GGA-PBE run on GaTaO4 (gallium orthotantalate) (C2, No. 5) (remark: doubtful: it includes the strain energy of another functional's geometry) finished: energy difference ΔE with respect to the P3121 ordered configuration = -6.799 meV per atom